First-principles data

[r²SCAN with half a core hole] amorphous multicomponent oxide with In, Ga and Zn cations in a mole ratio of 1:1:2, mean spectrum of 32 random O atoms, undefected, smeared by 1 eV, with the energy correction that puts the ZnO peak at its measured position (remark: not checked against measurements; a learned potential made the glass): O K-edge XANES peak cross-section (only peak) = 1.00 Mb
[B2GP-PLYP-D3(BJ)//ωB97X-D3(BJ)] the gas-phase dissociative electron attachment e⁻ + Mo(iPr)Cl5 → MoCl5 + iPr⁻ (remark: not checked against measurements): thermodynamic threshold (T = 0 K) = 1.04 eV
[HSE06 on r²SCAN geometries] amorphous multicomponent oxide with In, Ga and Zn cations in a mole ratio of 2:1:1, O atom (neighbours Ga at 2.02 Å (which has 6 O), In at 2.14 Å (4 O), In at 2.27 Å (5 O), In at 2.32 Å (4 O); 2.91 Å from the defect) at an O vacancy (charge +1; the missing O was bonded to 4 In; nearest metals In at 1.9 Å, In at 2.3 Å, In at 2.5 Å, In at 2.7 Å and In at 3.6 Å) (remark: not checked against measurements; a learned potential made the glass; this form is never the stable one in HSE06): oxygen-17 isotropic hyperfine coupling (HFC) = -39.4 MHz, ¹⁷O hyperfine principal value (smallest in magnitude) = -30.5 MHz, principal value of A(¹⁷O) with the second-largest magnitude = -30.8 MHz, ¹⁷O hyperfine principal value (largest in magnitude) = -56.9 MHz
[DFT (LDA)] TiO2 (anatase, 8 f.u.) with Ti partially replaced by 1 Mg and 1 W, most stable of the configurations tested, unstressed P-42m structure, axes as in ideal anatase with a ≤ b (remark: not checked against measurements): unit cell parameter a = 3.750 Å, lattice constant b = 3.750 Å, lattice parameter c = 9.603 Å, volume per f.u. = 33.77 Å³